Calculated properties

Calculations on a (001) surface slab of CoO (cobalt(II) oxide) (about 12 Å thick, with Mn for the outermost Co) with DFT (PBEsol) yield an electron work function of 3.61 eV. With DFT (r2SCAN), we obtain for a (11-20)-oriented surface of MoTiC<sub>2</sub> (P-6m2, hexagonal) (7.1 Å film) an electron work function of 3.94 eV.